First-principles data

When a Si atom (bonded to 3 H and Cl, and to O of the surface) of intact adsorbed SiH3Cl on non-crystalline HfO<sub>2</sub> carrying 6.7 OH per nm² of surface (coverage 0.84 per nm²) is calculated with r2SCAN ΔSCF on r2SCAN+rVV10 geometries (remark: not checked against measurements; one small patch, and a learned potential made the glass; at best metastable, as a reacted form is lower), the Si 2p3/2 CLS (reference: Si bonded to 3 H and Cl in SiH<sub>3</sub>Cl gas) is -2.35 eV, the initial-state contribution to the Si 2p3/2 core-level shift relative to Si bonded to 3 H and Cl in gaseous SiH<sub>3</sub>Cl is -0.56 eV and the ΔE<sub>FS</sub>(Si 2p3/2) vs. Si(3 H, Cl) in SiH<sub>3</sub>Cl(g) is -1.79 eV.